With r2SCAN+rVV10, we obtain for Cs2Ag2TiS4 in #132 (at 300 K) a frequency below which phonons contribute 50% of κ_L in 100 nm grains of 33 cm^-1 and a frequency below which phonons contribute 90% of κ_L in 100 nm grains of 83 cm^-1. With r2SCAN+U, we obtain for hexagonal Cs2NaFeF6 in R-3m (at 300 K) a frequency below which phonons contribute 50% of κ_L in 100 nm grains of 36 cm^-1 and a frequency below which phonons contribute 90% of κ_L in 100 nm grains of 112 cm^-1.